Relaxed structures from a DFT study of interstitial H near the interface of nitrided SiO2 on Si(110)

They can include metastable forms and reference structures, such as a clean host or a free molecule. Learned potentials proposed many of the starting structures, and made any amorphous part.

A periodic cell (H5N8O68Si155, net moment 1 μB), relaxed in r2SCAN:
236
Lattice="10.8886 0 0 0 11.5491 0 -0.726 -0.4287 31.4864" pbc="T T T"
Si 1.325 7.775 0.525
Si 2.542 5.649 0.672
Si 7.751 1.776 0.858
Si 7.962 5.519 0.927
Si 6.67 7.497 0.912
Si 2.81 9.535 0.871
Si 6.54 11.342 0.914
Si 7.959 9.455 1.014
Si 1.248 11.35 0.964
Si 2.349 1.892 1.059
Si 6.505 3.703 1.149
Si 1.083 3.866 1.074
Si 10.78 7.618 2.588
Si 9.324 1.779 2.686
Si 3.831 5.716 2.717
Si 9.351 5.717 2.806
Si 5.3 7.543 2.836
Si 3.789 1.776 2.932
Si 10.605 3.754 2.916
Si 3.958 9.479 2.885
Si 9.357 9.497 2.885
Si 5.217 11.431 2.857
Si 10.732 11.416 2.863
Si 5.103 3.741 2.966
Si 1.133 7.594 4.636
Si 7.977 1.804 4.659
Si 2.485 5.675 4.66
Si 7.975 5.682 4.737
Si 2.512 9.492 4.742
Si 6.62 11.439 4.742
Si 1.149 3.728 4.775
Si 6.614 3.742 4.76
Si 6.612 7.579 4.775
Si 7.97 9.502 4.785
Si 1.152 11.424 4.808
Si 2.492 1.795 4.855
Si 9.31 1.815 6.627
Si 3.877 5.649 6.586
Si 10.67 7.596 6.601
Si 3.898 1.807 6.729
Si 5.258 3.737 6.68
Si 10.677 3.734 6.681
Si 9.327 5.661 6.665
Si 5.233 7.581 6.674
Si 3.877 9.506 6.667
Si 9.312 9.513 6.705
Si 5.254 11.426 6.678
Si 10.67 11.431 6.708
Si 2.495 5.633 8.489
Si 1.152 7.569 8.532
Si 6.599 -0.112 8.62
Si 2.526 1.796 8.64
Si 7.952 1.818 8.573
Si 1.153 3.708 8.588
Si 6.592 3.757 8.609
Si 7.975 5.665 8.599
Si 6.616 7.585 8.587
Si 2.522 9.493 8.592
Si 7.966 9.512 8.632
Si 1.161 11.421 8.618
Si -0.2 -0.12 10.536
Si 9.326 1.806 10.498
Si -0.196 3.729 10.512
Si 5.216 3.773 10.517
Si 9.333 5.66 10.531
Si 3.772 5.808 10.484
H 2.804 7.121 10.5
Si -0.18 7.575 10.504
Si 5.291 7.627 10.515
Si 3.89 9.52 10.518
Si 5.237 -0.094 10.554
Si 3.877 1.834 10.567
Si 9.335 9.5 10.554
Si 7.949 1.808 12.414
Si 1.15 3.7 12.442
Si 6.594 3.744 12.418
Si 6.62 7.6 12.445
Si 2.532 9.497 12.448
Si 1.162 -0.131 12.459
Si 6.599 -0.11 12.488
Si 2.527 1.784 12.5
Si 2.492 5.634 12.476
Si 7.963 5.67 12.459
Si 1.152 7.574 12.463
Si 7.977 9.52 12.491
Si -0.277 3.718 14.302
Si 5.23 3.707 14.326
Si 3.927 5.653 14.33
Si -0.212 -0.112 14.371
Si 3.882 1.777 14.446
Si 9.28 1.782 14.354
Si 9.31 5.669 14.395
Si -0.219 7.602 14.391
Si 5.258 7.608 14.359
Si 3.91 9.541 14.363
Si 9.324 9.528 14.432
Si 5.295 -0.12 14.473
Si 1.109 3.736 16.155
Si 6.588 3.694 16.214
Si 2.488 5.628 16.165
Si 1.268 7.617 16.22
Si 6.681 7.634 16.241
Si 1.074 -0.128 16.338
Si 2.416 1.815 16.318
Si 7.949 1.791 16.305
Si 7.912 5.644 16.307
Si 2.544 9.574 16.264
Si 8.07 9.521 16.435
Si 6.611 -0.163 16.485
Si 3.919 5.647 17.976
Si 5.215 7.572 18.02
Si 5.223 3.724 18.096
Si -0.165 3.781 18.087
Si 9.426 5.711 18.087
Si 3.739 1.794 18.247
Si 9.32 1.879 18.206
Si 0.002 7.509 18.153
Si -0.265 -0.062 18.324
Si 3.789 9.392 18.252
Si 5.079 -0.09 18.354
Si 9.478 9.384 18.394
O 0.948 3.977 19.305
O 6.323 4.028 19.324
H 8.449 1.952 19.414
O 3.198 5.831 19.446
O 5.934 7.472 19.494
O 2.75 8.912 19.458
O 0.717 0.237 19.611
O 9.05 5.95 19.704
N 0.65 7.094 19.769
O 8.619 9.036 19.766
O 5.623 0.416 19.884
N 3.152 1.43 19.909
Si 1.846 8.076 20.542
Si 1.652 1.055 20.638
Si 10.274 6.345 20.737
Si 4.608 1.3 20.846
Si 1.039 3.917 20.931
Si 5.993 4.052 20.921
Si 3.437 5.686 21.045
O 4.951 2.854 21.135
Si 5.906 7.146 21.073
O 0.879 2.344 21.283
N 5.181 5.557 21.345
Si 8.539 8.465 21.291
O 1.096 9.245 21.39
O 2.5 4.426 21.459
O 7.418 7.327 21.538
N -0.239 4.883 21.591
O 7.332 3.577 21.718
N 2.814 7.169 21.702
O 9.833 7.575 21.709
O 1.999 0.119 21.896
O 5.134 8.31 21.904
O 8.293 9.77 22.189
O 4.655 0.66 22.321
O 8.233 0.913 22.335
Si 1.697 10.227 22.518
Si 7.8 2.434 22.799
Si 3.792 8.133 22.793
O 3.064 9.549 23.064
Si 8.034 11.033 23.139
Si 10.001 4.509 23.159
O 9.175 3.103 23.369
O 8.976 5.663 23.641
Si 5.502 0.765 23.698
O 6.471 2.113 23.738
O 0.644 10.428 23.691
O 6.524 11.05 23.74
O 0.475 4.48 24.048
O 4.212 7.565 24.255
O 9.04 10.869 24.385
O 6.74 6.852 24.506
O 4.405 0.682 24.897
Si 8.152 6.172 24.944
Si -0.349 10.629 24.918
Si 5.324 6.977 25.281
Si 0.92 5.193 25.421
O 0.787 6.829 25.386
O 4.822 5.514 25.694
O 9.041 7.317 25.657
O 0.044 0.412 25.754
O 2.386 4.64 25.834
H 7.873 5.053 25.851
O -0.207 9.314 25.861
Si -0.371 7.727 26.143
Si 4.125 -0.075 26.302
O 4.939 10.1 26.287
O -0.249 4.764 26.462
Si 3.824 4.679 26.616
O 5.548 7.73 26.711
O 2.594 11.075 26.711
O 4.631 3.281 26.825
Si -0.446 0.808 27.243
O 8.956 0.165 27.387
Si 5.606 9.177 27.422
O 4.731 0.802 27.51
O -0.46 2.39 27.486
O 7.124 9.691 27.637
O -0.273 7.443 27.735
Si -0.201 3.94 27.834
Si 4.842 2.291 28.093
O 3.571 5.319 28.088
Si 1.88 10.741 28.145
O 0.599 0.154 28.303
Si 8.192 10.663 28.35
O 1.474 9.196 28.397
O 1.253 4.172 28.478
O 9.585 4.547 28.851
O 4.791 9.215 28.851
O 6.203 2.289 28.97
Si 0.69 7.877 28.955
O 9.332 9.721 29.002
O 3.632 2.696 29.068
Si 2.313 5.219 29.116
O 1.767 6.721 29.242
O 2.949 11.053 29.338
O 7.438 -0.01 29.48
O 8.604 2.385 29.785
Si 7.255 1.527 29.972
Si 3.987 10.003 30.038
Si 9.122 3.847 30.232
H 2.724 0.975 30.518
N -0.118 8.021 30.485
Si 9.662 9.338 30.533
Si 3.434 3.103 30.62
N 2.643 4.647 30.699
O 8.057 4.797 30.994
O 3.113 9.054 31.032
O 4.971 10.88 30.968
N 2.638 1.73 31.193
O -0.5 3.547 31.163
H 5.068 7.104 31.191
O 8.269 8.936 31.224
O -0.573 10.659 31.228
O 4.885 3.361 31.265

A periodic cell (H5N8O68Si155, net moment 1 μB), relaxed in r2SCAN:
236
Lattice="10.8886 0 0 0 11.5491 0 -0.726 -0.4287 31.4864" pbc="T T T"
Si 1.324 7.773 0.526
Si 2.54 5.647 0.677
Si 7.75 1.774 0.859
Si 7.959 5.517 0.927
Si 6.667 7.494 0.913
Si 2.808 9.534 0.873
Si 6.539 11.341 0.915
Si 7.957 9.452 1.014
Si 1.245 11.349 0.967
Si 2.346 1.89 1.062
Si 1.08 3.865 1.077
Si 6.503 3.7 1.151
Si 10.777 7.616 2.586
Si 9.319 1.779 2.69
Si 3.828 5.714 2.727
Si 9.346 5.717 2.806
Si 5.298 7.541 2.839
Si 3.786 1.773 2.934
Si 10.602 3.754 2.919
Si 3.958 9.477 2.888
Si 9.353 9.495 2.886
Si 5.216 11.43 2.859
Si 10.726 11.415 2.865
Si 5.099 3.738 2.967
Si 1.133 7.59 4.63
Si 7.972 1.808 4.665
Si 2.486 5.674 4.676
Si 7.97 5.682 4.738
Si 2.51 9.49 4.744
Si 6.619 11.438 4.746
Si 1.145 3.73 4.779
Si 6.605 3.745 4.765
Si 6.607 7.579 4.78
Si 7.969 9.499 4.788
Si 1.149 11.418 4.808
Si 2.484 1.794 4.856
Si 9.32 1.812 6.623
Si 3.861 5.66 6.621
Si 10.675 7.587 6.594
Si 3.89 1.809 6.728
Si 5.246 3.741 6.686
Si 10.679 3.737 6.689
Si 9.321 5.66 6.667
Si 5.226 7.582 6.678
Si 3.869 9.506 6.675
Si 9.311 9.502 6.71
Si 5.244 11.428 6.677
Si 10.666 11.425 6.705
Si 1.133 7.584 8.543
Si 1.155 -0.113 8.615
Si 6.6 -0.113 8.61
Si 2.523 1.808 8.643
Si 7.966 1.808 8.562
Si 1.161 3.732 8.597
Si 6.606 3.732 8.595
Si 2.508 5.663 8.562
Si 7.956 5.661 8.594
Si 6.584 7.579 8.606
Si 2.506 9.508 8.6
Si 7.947 9.504 8.625
Si -0.202 -0.117 10.535
Si 5.248 -0.115 10.547
Si 9.327 1.805 10.498
Si -0.198 3.73 10.511
Si 5.245 3.734 10.507
Si 3.873 5.649 10.493
Si 9.306 5.645 10.527
Si 5.22 7.587 10.522
Si 10.634 7.583 10.47
Si 3.874 9.523 10.526
Si 3.888 1.808 10.562
Si 9.305 9.52 10.551
H 2.092 7.638 10.924
Si 1.237 7.59 12.333
Si 7.959 1.801 12.419
Si 1.157 3.713 12.435
Si 6.605 3.725 12.42
Si 2.54 5.618 12.432
Si 6.595 7.596 12.431
Si 1.155 -0.103 12.465
Si 6.6 -0.112 12.489
Si 2.536 1.797 12.495
Si 7.948 5.667 12.456
Si 7.96 9.513 12.489
Si 2.553 9.562 12.475
Si -0.269 3.719 14.294
Si 5.234 3.707 14.322
Si 3.928 5.654 14.323
Si -0.213 -0.111 14.375
Si 3.884 1.78 14.446
Si 9.287 1.783 14.356
Si 9.318 5.671 14.377
Si -0.197 7.596 14.363
Si 5.26 7.609 14.36
Si 9.337 9.518 14.409
Si 3.925 9.552 14.384
Si 5.306 -0.11 14.478
Si 1.113 3.737 16.151
Si 6.595 3.699 16.21
Si 2.496 5.626 16.16
Si 1.277 7.616 16.205
Si 6.689 7.635 16.237
Si 1.077 -0.128 16.338
Si 2.418 1.815 16.316
Si 7.958 1.798 16.306
Si 7.924 5.649 16.297
Si 2.547 9.576 16.271
Si 8.087 9.514 16.421
Si 6.629 -0.16 16.482
Si 3.926 5.647 17.973
Si 5.224 7.571 18.017
Si 5.231 3.725 18.093
Si -0.158 3.782 18.084
Si 9.434 5.713 18.081
Si 0.011 7.509 18.144
Si 3.747 1.791 18.242
Si 9.326 1.883 18.208
Si -0.261 -0.062 18.323
Si 3.797 9.391 18.253
Si 5.092 -0.092 18.35
Si 9.487 9.382 18.387
O 0.955 3.98 19.302
O 6.33 4.027 19.322
H 8.456 1.955 19.417
O 3.205 5.834 19.442
O 5.939 7.472 19.493
O 2.762 8.914 19.463
O 0.723 0.235 19.609
O 9.058 5.949 19.698
N 0.657 7.096 19.762
O 8.626 9.03 19.757
O 5.632 0.415 19.881
N 3.16 1.425 19.903
Si 1.853 8.076 20.54
Si 1.66 1.053 20.634
Si 10.282 6.345 20.731
Si 4.616 1.298 20.843
Si 1.046 3.917 20.927
Si 5.999 4.051 20.918
Si 3.443 5.686 21.041
O 4.956 2.852 21.13
Si 5.913 7.144 21.071
O 0.888 2.344 21.277
N 5.187 5.556 21.342
Si 8.545 8.464 21.284
O 1.102 9.245 21.389
O 2.507 4.425 21.455
O 7.426 7.325 21.535
N -0.233 4.884 21.587
O 7.337 3.576 21.716
N 2.82 7.168 21.701
O 9.84 7.575 21.703
O 2.004 0.118 21.894
O 5.141 8.307 21.904
O 8.298 9.771 22.178
O 4.662 0.658 22.318
O 8.239 0.913 22.332
Si 1.704 10.227 22.517
Si 7.806 2.433 22.797
Si 3.798 8.132 22.791
O 3.072 9.548 23.06
Si 8.04 11.031 23.133
Si 10.006 4.51 23.155
O 9.181 3.103 23.365
O 8.98 5.664 23.637
Si 5.508 0.762 23.696
O 6.477 2.111 23.736
O 0.655 10.427 23.693
O 6.53 11.047 23.735
O 0.479 4.482 24.047
O 4.215 7.564 24.254
O 9.046 10.863 24.377
O 6.742 6.849 24.506
O 4.411 0.678 24.894
Si 8.156 6.17 24.942
Si -0.344 10.626 24.916
Si 5.327 6.975 25.282
Si 0.923 5.191 25.422
O 0.79 6.827 25.388
O 4.823 5.513 25.697
O 9.044 7.314 25.657
O 0.044 0.41 25.753
O 2.387 4.637 25.836
H 7.878 5.047 25.846
O -0.205 9.312 25.86
Si -0.369 7.725 26.144
Si 4.127 -0.076 26.301
O 4.94 10.098 26.288
O -0.247 4.761 26.462
Si 3.825 4.678 26.619
O 5.55 7.728 26.712
O 2.596 11.073 26.709
O 4.633 3.281 26.828
Si -0.446 0.806 27.242
O 8.956 0.162 27.386
Si 5.606 9.175 27.423
O 4.73 0.801 27.509
O -0.459 2.387 27.487
O 7.125 9.689 27.639
O -0.272 7.442 27.736
Si -0.201 3.938 27.835
Si 4.841 2.289 28.095
O 3.571 5.317 28.092
Si 1.882 10.738 28.143
O 0.599 0.151 28.301
O 1.476 9.193 28.396
Si 8.193 10.662 28.351
O 1.253 4.17 28.481
O 9.585 4.544 28.851
O 4.79 9.213 28.852
O 6.202 2.287 28.972
Si 0.691 7.876 28.956
O 9.332 9.719 29.003
O 3.631 2.694 29.07
Si 2.313 5.217 29.12
O 1.767 6.72 29.244
O 2.949 11.051 29.337
O 7.439 -0.012 29.48
O 8.604 2.384 29.786
Si 7.256 1.525 29.974
Si 3.986 10.001 30.039
Si 9.121 3.846 30.232
H 2.719 0.973 30.519
N -0.118 8.019 30.485
Si 9.661 9.336 30.534
Si 3.432 3.101 30.622
N 2.642 4.645 30.703
O 8.055 4.795 30.993
O 3.11 9.054 31.034
O 4.97 10.879 30.968
N 2.633 1.728 31.194
O -0.502 3.547 31.166
H 5.063 7.1 31.195
O 8.267 8.933 31.224
O -0.575 10.657 31.229
O 4.883 3.356 31.266

A periodic cell (H5N8O68Si155, charge +1), relaxed in r2SCAN:
236
Lattice="10.8886 0 0 0 11.5491 0 -0.726 -0.4287 31.4864" pbc="T T T"
Si 1.321 7.772 0.508
Si 2.537 5.647 0.652
Si 7.746 1.773 0.848
Si 7.952 5.518 0.916
Si 6.662 7.496 0.903
Si 2.803 9.534 0.861
Si 6.535 11.342 0.903
Si 2.338 1.89 1.046
Si 7.95 9.453 1.003
Si 1.239 11.347 0.953
Si 6.503 3.698 1.144
Si 1.077 3.867 1.064
Si 10.768 7.618 2.571
Si 9.312 1.777 2.675
Si 3.832 5.714 2.685
Si 9.34 5.717 2.796
Si 5.293 7.545 2.829
Si 5.209 11.43 2.847
Si 3.781 1.774 2.92
Si 10.591 3.751 2.902
Si 3.951 9.479 2.876
Si 9.347 9.496 2.875
Si 10.721 11.414 2.853
Si 5.096 3.738 2.959
Si 7.966 1.804 4.649
Si 2.464 5.672 4.603
Si 1.123 7.596 4.615
Si 7.965 5.683 4.728
Si 2.504 9.493 4.729
Si 6.61 11.439 4.731
Si 2.48 1.791 4.842
Si 1.135 3.722 4.756
Si 6.603 3.744 4.758
Si 6.604 7.58 4.77
Si 7.961 9.503 4.775
Si 1.14 11.419 4.797
Si 3.876 5.657 6.505
Si 9.298 1.799 6.615
Si 10.648 7.598 6.576
Si 3.888 1.802 6.714
Si 5.244 3.731 6.681
Si 10.652 3.725 6.658
Si 9.31 5.659 6.661
Si 5.221 7.59 6.67
Si 3.868 9.512 6.653
Si 9.293 9.516 6.702
Si 5.25 11.427 6.67
Si 10.666 11.425 6.702
Si 2.293 5.657 8.233
Si 1.097 7.641 8.534
Si 1.152 -0.116 8.617
Si 2.539 1.796 8.636
Si 7.955 1.805 8.568
Si 1.109 3.672 8.584
Si 6.604 3.744 8.597
Si 7.969 5.663 8.603
Si 6.591 7.57 8.595
Si 2.527 9.516 8.584
Si 7.949 9.502 8.633
Si 6.591 11.428 8.615
H 3.375 5.694 9.397
Si -0.198 -0.117 10.54
Si 9.324 1.802 10.501
Si -0.207 3.734 10.525
Si 9.323 5.661 10.536
Si -0.206 7.586 10.516
Si 3.862 9.513 10.531
Si 5.244 -0.123 10.559
Si 3.874 1.796 10.579
Si 5.301 3.674 10.551
Si 5.297 7.645 10.556
Si 9.32 9.512 10.556
Si 4.095 5.657 10.818
Si 7.98 1.781 12.439
Si 1.156 3.705 12.441
Si 1.156 -0.116 12.47
Si 6.602 -0.119 12.502
Si 2.534 1.789 12.515
Si 6.645 3.712 12.467
Si 2.479 5.662 12.492
Si 7.971 5.669 12.473
Si 1.151 7.608 12.454
Si 6.64 7.611 12.48
Si 2.531 9.521 12.469
Si 7.993 9.527 12.511
Si -0.266 3.717 14.309
Si 5.234 3.705 14.34
Si -0.195 -0.116 14.393
Si 9.301 1.773 14.377
Si 3.935 5.661 14.35
Si 9.322 5.667 14.406
Si -0.201 7.594 14.4
Si 5.266 7.614 14.382
Si 3.917 9.544 14.379
Si 9.345 9.525 14.444
Si 5.303 -0.118 14.488
Si 3.887 1.776 14.462
Si 1.116 3.733 16.165
Si 6.595 3.697 16.228
Si 2.495 5.625 16.183
Si 1.281 7.616 16.233
Si 2.424 1.815 16.333
Si 7.957 1.793 16.318
Si 7.922 5.645 16.316
Si 6.694 7.636 16.257
Si 2.555 9.573 16.279
Si 1.088 -0.13 16.356
Si 8.085 9.52 16.445
Si 6.623 -0.164 16.495
Si 3.934 5.644 17.99
Si 5.227 7.57 18.035
Si 5.235 3.721 18.113
Si -0.159 3.78 18.099
Si 9.435 5.711 18.097
Si 9.326 1.879 18.221
Si 0.01 7.508 18.165
Si -0.259 -0.063 18.338
Si 3.75 1.793 18.259
Si 3.802 9.39 18.267
Si 5.089 -0.091 18.365
Si 9.488 9.382 18.409
O 0.959 3.976 19.308
O 6.337 4.029 19.332
H 8.452 1.951 19.426
O 3.206 5.832 19.452
O 5.948 7.468 19.503
O 2.755 8.909 19.459
O 0.728 0.236 19.615
O 9.056 5.953 19.708
N 0.657 7.093 19.774
O 8.625 9.03 19.772
O 5.635 0.418 19.887
N 3.162 1.425 19.912
Si 1.662 1.054 20.647
Si 1.853 8.076 20.551
Si 10.281 6.344 20.747
Si 4.618 1.299 20.855
Si 1.047 3.917 20.937
Si 6.003 4.052 20.931
O 4.956 2.855 21.131
Si 3.444 5.686 21.054
Si 5.916 7.144 21.085
O 0.887 2.343 21.283
Si 8.545 8.464 21.302
N 5.188 5.556 21.351
O 1.104 9.249 21.391
O 2.508 4.425 21.462
O 7.428 7.323 21.547
N -0.236 4.879 21.591
O 7.339 3.574 21.726
N 2.821 7.169 21.707
O 9.843 7.577 21.714
O 2.01 0.118 21.901
O 5.139 8.311 21.907
O 8.296 9.771 22.191
O 4.664 0.659 22.326
O 8.236 0.911 22.34
Si 1.704 10.228 22.525
Si 7.806 2.43 22.809
Si 3.799 8.134 22.8
O 3.069 9.548 23.069
Si 8.037 11.032 23.147
Si 10.005 4.505 23.162
O 9.183 3.098 23.374
O 8.98 5.66 23.639
Si 5.507 0.764 23.707
O 6.476 2.112 23.746
O 0.647 10.43 23.693
O 6.527 11.047 23.747
O 0.485 4.479 24.042
O 4.217 7.562 24.258
O 9.043 10.863 24.39
O 6.745 6.85 24.506
O 4.406 0.681 24.9
Si 8.158 6.171 24.944
Si -0.345 10.628 24.922
Si 5.33 6.971 25.283
Si 0.926 5.192 25.416
O 0.795 6.827 25.381
O 4.829 5.507 25.691
O 9.048 7.318 25.651
O 0.044 0.413 25.757
O 2.389 4.636 25.832
H 7.88 5.052 25.852
O -0.198 9.313 25.864
Si -0.365 7.725 26.137
Si 4.121 -0.078 26.302
O 4.923 10.09 26.285
O -0.248 4.764 26.452
Si 3.828 4.674 26.61
O 5.55 7.723 26.715
O 2.588 11.083 26.713
O 4.633 3.275 26.822
Si -0.45 0.811 27.242
O 8.95 0.168 27.386
Si 5.599 9.172 27.418
O 4.735 0.793 27.512
O -0.465 2.392 27.488
O 7.114 9.696 27.632
O -0.267 7.435 27.73
Si -0.206 3.943 27.825
Si 4.842 2.285 28.087
O 3.573 5.314 28.084
Si 1.873 10.745 28.143
O 0.59 0.155 28.308
Si 8.186 10.662 28.342
O 1.472 9.198 28.398
O 1.246 4.178 28.476
O 9.578 4.55 28.842
Si 0.693 7.875 28.947
O 4.787 9.211 28.852
O 6.201 2.289 28.971
O 9.323 9.715 28.994
O 3.632 2.69 29.063
Si 2.313 5.221 29.105
O 1.773 6.725 29.248
O 2.941 11.054 29.34
O 7.438 -0.014 29.482
O 8.604 2.385 29.79
Si 7.256 1.524 29.961
Si 3.981 10.003 30.031
Si 9.116 3.852 30.221
H 2.712 0.973 30.506
N -0.122 8.018 30.478
Si 9.655 9.332 30.522
Si 3.429 3.099 30.61
N 2.64 4.643 30.69
O 8.049 4.799 30.987
O 3.112 9.054 31.034
O 4.962 10.882 30.965
N 2.63 1.726 31.185
O -0.507 3.561 31.16
H 5.049 7.101 31.191
O 8.267 8.925 31.223
O -0.585 10.653 31.224
O 4.874 3.355 31.269

A periodic cell (H5N8O68Si155, charge +1), relaxed in r2SCAN:
236
Lattice="10.8886 0 0 0 11.5491 0 -0.726 -0.4287 31.4864" pbc="T T T"
Si 1.329 7.772 0.513
Si 2.542 5.646 0.663
Si 7.754 1.774 0.849
Si 7.96 5.517 0.919
Si 6.668 7.493 0.903
Si 2.811 9.533 0.861
Si 6.543 11.341 0.904
Si 2.347 1.889 1.049
Si 7.957 9.451 1.006
Si 1.247 11.347 0.953
Si 6.508 3.699 1.144
Si 1.084 3.865 1.067
Si 10.782 7.615 2.581
Si 9.323 1.778 2.677
Si 3.832 5.713 2.714
Si 9.351 5.716 2.798
Si 5.299 7.541 2.827
Si 5.218 11.428 2.849
Si 3.791 1.774 2.922
Si 10.605 3.753 2.909
Si 3.96 9.477 2.876
Si 9.357 9.494 2.877
Si 10.729 11.415 2.853
Si 5.102 3.739 2.958
Si 7.975 1.804 4.648
Si 1.135 7.591 4.629
Si 2.486 5.674 4.66
Si 7.975 5.682 4.729
Si 2.51 9.492 4.728
Si 6.623 11.437 4.732
Si 2.49 1.795 4.844
Si 1.148 3.728 4.767
Si 6.613 3.743 4.752
Si 6.613 7.578 4.764
Si 7.973 9.499 4.778
Si 1.154 11.423 4.793
Si 9.31 1.806 6.612
Si 3.877 5.651 6.592
Si 10.68 7.587 6.6
Si 3.894 1.806 6.717
Si 5.254 3.734 6.67
Si 10.668 3.727 6.668
Si 9.323 5.659 6.661
Si 5.222 7.587 6.656
Si 3.875 9.514 6.651
Si 9.327 9.511 6.692
Si 5.253 11.43 6.665
Si 10.675 11.432 6.691
Si 2.466 5.643 8.487
Si 6.643 7.594 8.537
Si 1.151 -0.117 8.608
Si 6.597 -0.113 8.604
Si 2.526 1.797 8.629
Si 7.963 1.809 8.56
Si 1.131 3.7 8.584
Si 6.602 3.738 8.584
Si 7.977 5.654 8.604
Si 1.14 7.592 8.552
Si 2.514 9.509 8.568
Si 7.985 9.532 8.618
Si -0.195 -0.113 10.535
Si 9.317 1.8 10.498
Si -0.208 3.722 10.512
Si 5.264 3.665 10.513
Si 3.637 5.338 10.482
Si 9.332 5.66 10.532
Si -0.201 7.588 10.505
Si 5.462 7.908 10.516
Si 3.836 9.575 10.517
Si 5.257 -0.103 10.556
Si 3.86 1.781 10.568
Si 9.332 9.516 10.555
H 4.573 6.604 10.657
Si 7.957 1.807 12.425
Si 6.601 3.734 12.44
Si 1.142 7.588 12.444
Si 1.152 -0.125 12.467
Si 6.599 -0.106 12.506
Si 2.526 1.782 12.513
Si 1.116 3.681 12.453
Si 2.45 5.624 12.475
Si 7.963 5.669 12.453
Si 6.663 7.634 12.496
Si 2.523 9.507 12.47
Si 8.01 9.554 12.513
Si -0.293 3.709 14.32
Si 5.223 3.705 14.332
Si 3.922 5.653 14.313
Si -0.204 -0.108 14.389
Si 9.274 1.771 14.371
Si 9.304 5.667 14.399
Si -0.207 7.591 14.394
Si 5.247 7.614 14.368
Si 3.908 9.548 14.377
Si 5.294 -0.117 14.487
Si 3.876 1.776 14.458
Si 9.347 9.528 14.451
Si 1.107 3.738 16.162
Si 6.584 3.696 16.22
Si 2.494 5.627 16.161
Si 1.272 7.613 16.229
Si 6.68 7.632 16.245
Si 2.415 1.819 16.331
Si 7.941 1.789 16.317
Si 7.91 5.644 16.312
Si 2.542 9.574 16.275
Si 1.078 -0.125 16.353
Si 8.073 9.517 16.442
Si 6.61 -0.168 16.495
Si 3.924 5.643 17.98
Si 5.216 7.57 18.027
Si 5.226 3.721 18.107
Si -0.167 3.781 18.095
Si 9.424 5.711 18.095
Si 9.317 1.88 18.215
Si 0.002 7.506 18.162
Si -0.269 -0.063 18.335
Si 3.74 1.793 18.257
Si 3.79 9.389 18.263
Si 5.076 -0.093 18.364
Si 9.479 9.38 18.406
O 0.949 3.975 19.306
O 6.331 4.027 19.324
H 8.445 1.953 19.422
O 3.195 5.83 19.441
O 5.945 7.466 19.491
O 2.742 8.907 19.453
O 0.719 0.237 19.613
O 9.047 5.95 19.706
N 0.648 7.091 19.771
O 8.619 9.031 19.77
O 5.623 0.413 19.885
N 3.153 1.425 19.911
Si 1.843 8.074 20.548
Si 1.653 1.053 20.645
Si 10.272 6.342 20.745
Si 4.61 1.299 20.853
Si 1.039 3.916 20.935
Si 5.998 4.051 20.924
Si 3.437 5.685 21.044
O 4.951 2.855 21.125
Si 5.909 7.144 21.074
O 0.879 2.343 21.282
N 5.181 5.556 21.339
Si 8.538 8.465 21.301
O 1.096 9.247 21.389
O 2.502 4.423 21.455
O 7.42 7.324 21.541
N -0.241 4.88 21.591
O 7.334 3.574 21.719
N 2.815 7.167 21.7
O 9.834 7.576 21.712
O 2.001 0.116 21.898
O 5.131 8.311 21.893
O 8.291 9.772 22.19
O 4.658 0.661 22.325
O 8.234 0.912 22.339
Si 1.697 10.225 22.523
Si 7.802 2.432 22.805
Si 3.795 8.132 22.793
O 3.064 9.546 23.063
Si 8.034 11.033 23.146
Si 10.002 4.507 23.164
O 9.177 3.101 23.372
O 8.979 5.663 23.641
Si 5.503 0.766 23.705
O 6.47 2.115 23.741
O 0.643 10.426 23.693
O 6.523 11.05 23.744
O 0.482 4.479 24.044
O 4.218 7.561 24.25
O 9.04 10.863 24.389
O 6.745 6.851 24.505
O 4.403 0.684 24.899
Si 8.156 6.171 24.947
Si -0.348 10.626 24.923
Si 5.329 6.973 25.28
Si 0.926 5.191 25.418
O 0.792 6.827 25.381
O 4.826 5.511 25.69
O 9.046 7.316 25.659
O 0.045 0.411 25.756
O 2.389 4.636 25.834
H 7.876 5.05 25.852
O -0.203 9.312 25.866
Si -0.366 7.723 26.141
Si 4.123 -0.076 26.303
O 4.932 10.096 26.283
O -0.246 4.763 26.456
Si 3.828 4.676 26.612
O 5.549 7.727 26.71
O 2.592 11.078 26.713
O 4.636 3.279 26.822
Si -0.446 0.809 27.244
O 8.955 0.167 27.388
Si 5.605 9.175 27.416
O 4.734 0.796 27.512
O -0.458 2.39 27.489
O 7.122 9.694 27.631
O -0.262 7.434 27.733
Si -0.2 3.942 27.829
Si 4.845 2.288 28.088
O 3.575 5.316 28.086
Si 1.878 10.743 28.145
O 0.595 0.153 28.308
Si 8.191 10.661 28.343
O 1.477 9.197 28.401
O 1.252 4.177 28.481
O 9.584 4.548 28.845
O 4.792 9.215 28.849
O 6.205 2.288 28.969
Si 0.697 7.874 28.95
O 9.328 9.714 28.996
O 3.636 2.694 29.065
Si 2.318 5.22 29.112
O 1.777 6.724 29.253
O 2.947 11.054 29.341
O 7.442 -0.016 29.482
O 8.608 2.383 29.788
Si 7.26 1.523 29.962
Si 3.988 10.003 30.031
Si 9.121 3.849 30.223
H 2.724 0.972 30.512
N -0.116 8.017 30.482
Si 9.661 9.332 30.525
Si 3.436 3.101 30.614
N 2.646 4.644 30.698
O 8.056 4.797 30.989
O 3.119 9.053 31.032
O 4.97 10.881 30.966
N 2.64 1.727 31.189
O -0.503 3.555 31.164
H 5.06 7.098 31.188
O 8.272 8.926 31.224
O -0.578 10.653 31.224
O 4.885 3.357 31.265
